With LDA, we obtain for LaZnSi (Cmcm) a density of states within about 0.4 eV of the Fermi level of 0.588 states/eV per atom.